1. near-interface dangling-bond defect on a Si atom bonded to three other Si atoms, in Hf₀.₅Zr₀.₅O₂/SiO₂ on (001) silicon, 0.7 Å from the bottom SiO₂/Si(001) interface (interface 4), on the Si side: HSE06 (remark: one site in one model; this method failed its lab check) E(0/-1) − EV, with EV of Si 0.78 eV, Ec − E(0/-1), Si 0.35 eV, trap energy ET − EV for the 0/-1 transition, with respect to the a-Hf₀.₅Zr₀.₅O₂ valence band 4.07 eV, EC − Et (0/-1, a-Hf₀.₅Zr₀.₅O₂) 1.24 eV, trap energy ET − EV for the 0/-1 transition, with respect to the a-SiO₂ valence band 4.55 eV, EC − Et (0/-1, a-SiO₂) 2.92 eV
2. silicon vacancy (V_Si) in the vicinity of the Si(001)-Si₃N₄ interface, Δz = 1.1 Å into Si from interface 2, bonded to 2 N, 2 Si: HSE06 (remark: one site in one model; a metastable level; includes a wider rearrangement of the stack; this method missed its lab check) E(0/-1) − EV, with EV of Si 0.52 eV, Ec − E(0/-1), Si 0.61 eV, trap energy ET − EV for the 0/-1 transition, with respect to the a-Si₃N₄ valence band 1.94 eV, EC − Et (0/-1, a-Si₃N₄) 2.50 eV
3. interstitial hydrogen near the interface between SiO₂ and Si(110), on the a-SiO₂ side, 5.2 Å from interface 2, bonds: 1 O at charge +1, 1 Si at charge -1: HSE06 (remark: one site in one model; one charge is only metastable; a lower state of another sort isn't counted; its depth differs with its charge; this method missed its lab check) E(+1/0) − EV, with EV of Si 1.96 eV, Ec − E(+1/0), Si -0.83 eV, trap energy ET − EV for the +1/0 transition, with respect to the a-SiO₂ valence band 5.55 eV, EC − Et (+1/0, a-SiO₂) 1.92 eV
4. nitrogen vacancy (V_N) in the vicinity of the Si₄O₅N₂/Si(001) interface, 3.4 Å from interface 1 in a-Si₄O₅N₂, coordinated by 3 Si: HISS (remark: one site in one model; the defect moves or rebonds away from this site; includes a wider rearrangement of the stack; the same calculation in HSE06 missed its lab check) E(+1/0) − EV, with EV of Si 1.27 eV
5. silicon vacancy (V_Si) in the vicinity of the Si(001)-HfO₂ interface, on the Si side, 8.5 Å from interface 1 (HfO₂ on the top (001) face of Si), site with 4 Si nearest neighbors: HSE06 (remark: one site in one model; this method missed its lab check) E(+1/0) − EV, with EV of Si 0.26 eV, Ec − E(+1/0), Si 0.86 eV, trap energy ET − EV for the +1/0 transition, with respect to the a-HfO₂ valence band 2.53 eV, EC − Et (+1/0, a-HfO₂) 3.02 eV
6. Si dangling bond back-bonded to two Si atoms and one O atom near the interface of a Si(001)/SiO₂/Al-doped HfO₂ stack, 0.5 Å from the bottom SiO₂/Si(001) interface (interface 4), on the Si side: r2SCAN (remark: one site in one model; one charge is only metastable; the same calculation in HSE06 failed its lab check) E(0/-1) − EV, with EV of Si 0.83 eV
7. near-interface Si dangling bond (back bonds: 2 Si, 1 O) in Al₂O₃ on Si(001), 0.6 Å from the bottom Al₂O₃/Si(001) interface (interface 2), on the Si side: TASK (remark: one site in one model; the same calculation in HSE06 failed its lab check) E(+1/0) − EV, with EV of Si 0.02 eV, E(0/-1) − EV, with EV of Si 0.23 eV
8. three-coordinated Si defect (2 × Si, 1 × O neighbors) near the interface of Si(001) with a SiO₂/ZrO₂ stack, SiO₂ next to the Si, 0.6 Å inside the Si from interface 1, where its top (001) surface meets SiO₂: r2SCAN (remark: one site in one model; the same calculation in HSE06 failed its lab check) E(+1/0) − EV, with EV of Si 0.12 eV
9. Si₂N₂O on Si(001), Si dangling bond (backed by three Si, a centre of the Pb family) near the interface, d_int = 0.9 Å (in Si, from interface #1): HSE06 (remark: one site in one model; this method failed its lab check) E(+1/0) − EV, with EV of Si 0.13 eV, Ec − E(+1/0), Si 1.00 eV, trap energy ET − EV for the +1/0 transition, with respect to the a-Si₂N₂O valence band 1.63 eV, EC − Et (+1/0, a-Si₂N₂O) 3.38 eV, E(0/-1) − EV, with EV of Si 1.10 eV, Ec − E(0/-1), Si 0.02 eV
10. interstitial H near the strained-Si₀.₇₅Ge₀.₂₅/Si(001) interface (pseudomorphic), 4.1 Å deep in Si₀.₇₅Ge₀.₂₅ (interface 1), coordination 1 Ge + 1 Si in charge state +1, 1 Si in charge state -1: HSE06 (remark: one site in one model; a metastable level; this method missed its lab check) E(0/-1) − EV, with EV of Si 0.52 eV, Ec − E(0/-1), Si 0.61 eV